Formula & System & Theory & Distance between nickel and the coordinating sulfur of the ligand [Å] & Minimum Ni–O(H2O) bond distance [Å] & Longest Ni–O(aqua) distance [Å] \\
\hline
Ni(CH4N2S)(H2O)5²⁺ (aq) & octahedral, triplet, ligand bound by 1 S; ligand, in any protonation state: thiourea & B3LYP-D4/C-PCM with no outer waters & 2.420 & 2.095 & 2.117 \\